DFT results

Formula & Symmetry & Method & Calculated lowest direct bandgap [eV] \\
\hline
ordered AlP$_{0.8}$As$_{0.2}$ & I-4, tetragonal & HLE16 & 3.149 \\
CaHgO$_{2}$ & R-3m, rhombohedral & r2SCAN & 3.319 \\